[r2SCAN meta-GGA] Tm2CoGe2 (space group C2/m): single-crystal elastic constant C11 = 185 GPa, single-crystal elastic constant C12 = 57.5 GPa, single-crystal elastic constant C13 = 48.1 GPa, single-crystal elastic constant C22 = 192 GPa, single-crystal elastic constant C23 = 69.9 GPa, single-crystal elastic constant C33 = 178 GPa
[r2SCAN meta-GGA] bismuth magnesium fluoride BiMgF6 (space group R-3, #148): single-crystal elastic constant C15 = -5.3 GPa